alpha-Sr2VO4 (space group I4/mmm, #139) by HSE06 -> largest atomic spin magnetic moment 0.825 Bohr magnetons
manganese selenide MnSe (space group R-3m, #166) by PBE+U -> largest atomic spin magnetic moment 4.540 Bohr magnetons